Cu$_{2}$InAlS$_{4}$ (I$\bar{4}$) by Boltzmann equation in the hybrid HSE06 → off-diagonal fraction κ$_{OD}$/κ$_{L}$ at 300 K from phonon Boltzmann transport at the HSE06 level 2.13 %, HSE06 anisotropy ratio (max/min) of the lattice thermal conductivity at 300 K 1.01, smallest principal value of the lattice thermal conductivity tensor at 300 K (HSE06) 5.98 W/m·K, mean relative phonon linewidth at 300 K (HSE06) 3.6 %, average κ$_{L}$ at 300 K (HSE06, BTE) 6.00 W/m·K
Ca5Si2N6 (C2/c) by Boltzmann equation in the hybrid HSE06 → off-diagonal fraction κ$_{OD}$/κ$_{L}$ at 300 K from phonon Boltzmann transport at the HSE06 level 27.70 %, ratio of largest to smallest principal lattice thermal conductivity at 300 K from the phonon Boltzmann equation at the HSE06 level 1.27, lattice contribution to the thermal conductivity at 300 K, minimized over direction (Boltzmann equation, HSE06 hybrid functional) 2.09 W/m·K, average phonon broadening relative to mode frequency at 300 K from the BTE with the HSE06 hybrid functional 2.65 %, κ$_{l}$,avg (HSE06, T = 300 K) 2.3 W/m·K
orthorhombic La$_{2}$TiO$_{5}$ by Boltzmann equation in the hybrid HSE06 → off-diagonal fraction κ$_{OD}$/κ$_{L}$ at 300 K from phonon Boltzmann transport at the HSE06 level 18.29 %, average phonon broadening relative to mode frequency at 300 K from the BTE with the HSE06 hybrid functional 4.04 %, κ$_{l}$,avg (HSE06, T = 300 K) 3.1 W/m·K
α-Ga4GeO8 (C2/m) by Boltzmann equation in the hybrid HSE06 → off-diagonal fraction κ$_{OD}$/κ$_{L}$ at 300 K from phonon Boltzmann transport at the HSE06 level 2.59 %, ratio of largest to smallest principal lattice thermal conductivity at 300 K from the phonon Boltzmann equation at the HSE06 level 2.41, lattice contribution to the thermal conductivity at 300 K, minimized over direction (Boltzmann equation, HSE06 hybrid functional) 9.20 W/m·K, average phonon broadening relative to mode frequency at 300 K from the BTE with the HSE06 hybrid functional 1.46 %, κ$_{l}$,avg (HSE06, T = 300 K) 14.9 W/m·K